1. amorphous In-Zn oxide (In:Zn = 1:1), In atom (bonded to 5 O at 2.07 to 2.40 Å), defect-free, quenched sample 6: HSE06 on r2SCAN geometries (remark: such values missed their lab check, which had only other elements; a learned potential made the glass) quadrupole coupling C_Q of ¹¹⁵In 348 MHz
2. amorphous In-Ga-Zn-O (In:Ga:Zn = 2:1:3), In atom (bonded to 5 O; 3.44 Å from the defect) at interstitial H (charge -1; as H on metal; nearest metals Ga at 1.6 Å, Zn at 1.9 Å, Zn at 3.1 Å, In at 3.2 Å and In at 3.3 Å): HSE06 on r2SCAN geometries (remark: such values missed their lab check, which had only other elements; a learned potential made the glass; usually not the lowest form at this charge; includes a lasting rearrangement of the glass) quadrupole coupling C_Q of ¹¹⁵In 179 MHz
3. amorphous In-Ga oxide (In:Ga = 1:2), In atom (bonded to 5 O; 2.78 Å from the defect) at an O vacancy holding one H (charge -1; as H on metal; the missing O was bonded to 1 In and 2 Ga; nearest metals Ga at 1.5 Å, In at 1.6 Å, Ga at 2.3 Å, Ga at 3.3 Å and In at 3.4 Å): r²SCAN (remark: such values missed their lab check, which had only other elements; a learned potential made the glass; metals trap two of the electrons, and in HSE06 such forms are almost never as stable as charge +1) quadrupole coupling C_Q of ¹¹⁵In -102 MHz, field-gradient asymmetry η 0.48
4. amorphous In-Zn-O with In:Zn = 2:1, In atom (bonded to 5 O; 3.60 Å from the defect) at an O vacancy (charge +2; the missing O was bonded to 3 In; nearest metals In at 2.3 Å, In at 2.3 Å, In at 2.4 Å, Zn at 3.1 Å and In at 3.6 Å): HSE06 on r2SCAN geometries (remark: such values missed their lab check, which had only other elements; a learned potential made the glass) quadrupole coupling C_Q of ¹¹⁵In 245 MHz